{"compound": "CsCuSe2", "space_group": "Pmmm", "system": "(001) surface", "method": "r2SCAN", "surface energy [J m⁻²]": 0.21}
{"compound": "Ga1 In3 O6", "space_group": "R-3", "method": "r2SCAN+rVV10", "calculated Kane energy at the minimum direct band gap [eV]": 0.00}